When tetragonal Nb1 O4 Ti1 (space group #119) (+2% uniaxial strain along [001]) is calculated with optB88-vdW+SOC, the density of states within about 0.2 eV of the Fermi level is 0.633 states/eV per atom, the largest spin moment on one atom is 0.455 μB and the largest orbital moment on one atom, in size is 0.017 μB.

We ran HSE06 on Be3PbS3Se (space group P3m1) and found that its volume is 19 Å³/atom.

We ran r²SCAN on layered LiMoO<sub>2</sub> (space group #166) and found that its lowest optical phonon at the zone centre (negative if imaginary) is 266.4 cm⁻¹.

We ran vdW-DF on CaCd3O4 (space group Pm-3m) and found that its formation energy is -1.8 eV/atom.

We ran r²SCAN on hexagonal As2 Cu1 Li1 Sr2 (space group #187) and found that its lattice constant a is 4.350 Å, its lattice constant c is 8.392 Å, its density is 4.777 g/cm³ and its mean distance to the nearest neighbour is 2.764 Å.

When trigonal Cu3 In3 S5 Se1 (space group #157) is calculated with r²SCAN, the elastic constant C33 is 131.1 GPa, the elastic constant C44 is 14.98 GPa, the Poisson's ratio (Hill average) is 0.356, the longitudinal speed of sound in a polycrystal is 4.413 km/s, the transverse speed of sound in a polycrystal is 2.085 km/s and the elastic Debye temperature is 249.9 K.

We ran r²SCAN on tetragonal Mn1 S2 Zn1 (space group #115) (on the lattice of MnZnSe2) and found that its magnetic moment is 0.0 μB/atom.

We ran HSEsol+SOC on trigonal S1 Se2 Sn3 Te3 (space group #156) (on the lattice of Pt3SSe2Te3) and found that its calculated band gap is 0.0 eV.

We ran r²SCAN on Ba2Au2Sn (space group Immm) (+3% biaxial strain in the (100) plane, other dimensions held) and found that its density of states within about 0.2 eV of the Fermi level is 0.318 states/eV per atom, its energy relative to the unstrained cell is 15.08 meV/atom and its mean in-plane stress, positive in tension is 2.483 GPa.

We ran r²SCAN on tetragonal Mn1 Na1 Se2 (space group #119) and found that its density of states within about 0.2 eV of the Fermi level is 0.359 states/eV per atom, its mean Fermi velocity is 3.991 10⁵ m/s, its spin polarisation near the Fermi level is 99.97 % and its largest spin moment on one atom is 4.036 μB.

We ran PBEsol on orthorhombic Al3 As1 Ga2 P4 (space group #44) and found that its formation energy is -0.5 eV/atom.

We ran PBEsol on monoclinic Al3 Ga1 N3 P1 (space group #8) and found that its volume is 13 Å³/atom.

When cubic La3 O1 Zn1 (space group #221) (on the lattice of MgLa3O) is calculated with SG4, the calculated band gap is 0.0 eV.

We ran HSE12 on rhombohedral Nb2 O6 Ta1 W1 (space group #146) and found that its volume is 11 Å³/atom.

We ran HSEsol+SOC on cubic Cs3 F1 O4 Te1 (space group #215) (-1.5% biaxial strain in the (111) plane) and found that its calculated smallest direct gap is 4.961 eV.

When cubic Ir1 Sb1 Zr1 (space group #216) is calculated with LDA, the formation energy is -1.0 eV/atom.

When cubic Al1 Cu1 Ga1 Ni1 (space group #216) is calculated with PBEsol (remark: without LO-TO splitting), the highest zone-center phonon is 287 cm-1.

When B2 ScAg (space group Pm-3m) is calculated with PET-OMAD-S (machine-learned potential), the shear modulus (Hill average) is 32.17 GPa, the Young's modulus (Hill average) is 85.75 GPa, the elastic constant C11 is 107.4 GPa, the elastic constant C12 is 74.56 GPa, the elastic constant C44 is 50.31 GPa and the Poisson's ratio (Hill average) is 0.333.

We ran HSE06 on KTlS (space group P21/m) and found that its formation energy is -0.8 eV/atom.

We ran PBEsol on TiMo5 (space group Cmmm) (remark: without LO-TO splitting) and found that its highest zone-center phonon is 288 cm-1.

When Ti4GaB2S (space group P-6m2) is calculated with PBEsol, the density of states within about 0.2 eV of the Fermi level is 0.532 states/eV per atom, the shear modulus (Hill average) is 89.19 GPa, the Young's modulus (Hill average) is 220.2 GPa, the elastic constant C11 is 248.5 GPa, the elastic constant C12 is 91.32 GPa and the elastic constant C13 is 83.83 GPa.

When tetragonal Ca4 Cs2 K1 Rb1 Sb4 (space group #107) is calculated with r²SCAN, the lattice constant a is 7.654 Å, the lattice constant c is 17.23 Å, the density is 3.414 g/cm³, the mean distance to the nearest neighbour is 3.386 Å, the shortest distance from Ca to its first shell of neighbours is 3.163 Å and the longest distance from Ca to its first shell of neighbours is 3.181 Å.

We ran PBEsol on trigonal Au2 Ba1 Ga2 Mg1 (space group #164) and found that its bulk modulus is 66 GPa.

We ran PBEsol on Ta2MoSi6 (space group C222) and found that its volume is 14 Å³/atom.